Computed values

paraelectric LiNbO₃; PW91 (remark: doubtful); direction-averaged hole mass m_h (harmonic mean): 0.851 m_e
ZrAsBr, two-dimensional structure, two monolayers in the same orientation, arsenic above arsenic; PBE+D3(BJ); cell length a: 3.775 Å; avg. NN distance r_NN: 2.690 Å; thickness d from the bottommost to the topmost atom: 9.531 Å; center-to-center interlayer distance: 6.244 Å
PbBi₂Te₄, two-dimensional structure, untwisted bilayer, Te over a subsurface Te site of the other layer; DFT-HSE06; EA: 4.3 eV
InGaAl2N4 (I-4), 3 + 3 superlattice; DFT-PBE; mean atomic volume: 12 Å³/atom
SnSi (R-3m, rhombohedral); SCAN; near-Fermi-level density of states (DOS, window half-width ≈ 0.4 eV): 0.192 states/eV per atom
ZnGeAsP (I2₁2₁2₁, orthorhombic), (1,1) superlattice; SevenNet-l3i5 (machine-learned potential); mean atomic volume: 22 Å³/atom
In₂GaSe₄, two-dimensional structure, double layer, interlayer rotation 180°, Se–Se eclipsed across the interface; PBE+D3(BJ); near-Fermi-level density of states (DOS, window half-width ≈ 0.2 eV): 0.439 states/eV per atom; interlayer binding energy E_b of the two sheets: 0.189 J m⁻²
CsK3Cd2Hg2Sb4 (Pm), 1 + 1 superlattice; PET-MAD-S 1.6+D3(BJ) (machine-learned potential); bulk modulus K: 25 GPa
Mn₆AgZnN₂ (P4/mmm, tetragonal); DFT-PBEsol; cell length a: 3.765 Å; c-axis length: 7.701 Å; volumetric mass density: 8.076 g/cc; avg. NN distance r_NN: 2.042 Å; N–neighbour distance averaged over the 6 closest atoms: 1.900 Å
Ge₂SbBiSe₅, two-dimensional structure, bilayer, 180° twist, Se on top of Sb; DFT-HSE06; EA: 4.6 eV
AlB2N3 (P3m1); DFT-PBEsol; theoretical VBM–CBM gap: 2.8 eV
PdPtTe₂ (P2₁/m, monoclinic); DFT-PBEsol; mean atomic volume: 22 Å³/atom
VNbCN (Pm, monoclinic); DFT-PBEsol; mean atomic volume: 10 Å³/atom
IrO₂, two-dimensional structure, untwisted bilayer, O over a subsurface O site of the other layer; LDA (VWN); near-Fermi-level density of states (DOS, window half-width ≈ 0.2 eV): 0.856 states/eV per atom
AsSbSe₂Te, two-dimensional structure, bilayer, 180° twist, Se on top of Te; HSE03; theoretical direct band gap: 0.789 eV
MoWRu₄Co₂ (P-6m2, hexagonal), (1,1) superlattice; DFT (LDA); net spin moment: 0.2 μB per atom